Computed values

PBEsol gives AgAuAlGaSe4 (I-4) (remark: doubtful: the cell and its end members may not have kept one structure) an enthalpy of mixing ΔH_mix from the I4̄ end members AgAuGa₂Se₄ and AgAuAl₂Se₄ of 1.488 meV per atom.